DFT results

The (10-10) facet of Cs5CuSb2 (R-3m, #166) (9.2 Å film) was studied in r²SCAN, where its surface energy γ equals 0.27 J m-2.
The (001) facet of Ag3In2Sn2 (C2/m, #12) (9.6 Å film) was studied in rev-vdW-DF2 (remark: doubtful: it includes the strain energy of another functional's geometry), where its surface energy γ equals 0.51 J m-2.
Within HSE, the (110) facet of MgPtAgGa (F-43m, #216) (8.9 Å film) (remark: doubtful: it includes the strain energy of another functional's geometry) is found to have a surface energy γ of 0.85 J m-2.
Within optB88-vdW, the (100) surface of YPd2Zn4 (P42/mnm) (3.7 Å film) is found to have a workfunction of 4.03 eV.
Within DFT-LDA, a substitutional Bi impurity at the Ge site in Sc4Ru7Ge6 (Im-3m, #229) (1 in 12) is found to have an average DOS within approximately ±0.4 eV of the Fermi level of 0.774 states/eV per atom.
Within HSE, Bi substituting for Sn (11-fold site) in Sc2Rh3Sn2 (R3m) (1 in 8) is found to have a substitution energy E_sub of 0.19 eV.
Within rev-vdW-DF2, NbCr2Se5S (Cm) is found to have an average DOS within approximately ±0.4 eV of the Fermi level of 0.504 states/eV per atom, a spin polarization near the Fermi level of 27.67 %, a maximum spin magnetic moment on a single atom of 2.485 μB and an excess enthalpy over a mechanical mixture of C2/m NbCr2Se6 and C2/m NbCr2S6 of -3.693 meV atom⁻¹.
The (110) facet of Pb4CdS5 (I4, #79) (19.4 Å film) was studied in HISS, where its computed Eg^dir equals 2.019 eV.
The (10-11) facet of Ta6NbCo6 (R-3m, #166) (4.2 Å film) was studied in HSEsol (remark: doubtful), where its workfunction equals 4.23 eV.
The (010) facet of MgCoGa2 (P21/c, #14) (10.7 Å film) was studied in GGA-PBEsol, where its computed electronic band gap equals 0.00 eV.
The (11-20) facet of MgCN2 (magnesium cyanamide) (R-3m, #166) (6.5 Å film) was studied in BLYP (remark: doubtful: it includes the strain energy of another functional's geometry), where its surface energy γ equals 0.48 J m-2.
Within GGA-PBEsol, Mg4Cu2Zn (R-3m) is found to have a lowest zone-center optical phonon frequency (negative if imaginary) of 84.20 cm^-1.
The (100) facet of La5GaSe4 (I4/m, #87) (9.6 Å film) was studied in r2SCAN+D4, where its average DOS within approximately ±0.2 eV of the Fermi level equals 0.531 states/eV per atom.
half-Heusler ZrIrAs was studied in HSE, where its computed Eg^dir equals 1.084 eV.
A substitutional Cl impurity at the O site in Sr2CoNbO6 (Fm-3m, #225) (1 in 24) was studied in GGA-PBEsol (remark: doubtful: the moment doesn't fit the electron count, so bands are partly filled on this k-mesh), where its M_tot per cell equals 3.442 μB and its maximum spin magnetic moment on a single atom equals 2.623 μB.
A substitutional Co impurity at the Hg site in beta-mercury sulfide (F-43m, #216) (1 in 16) was studied in GGA-PBEsol, where its substitution energy E_sub equals 0.32 eV.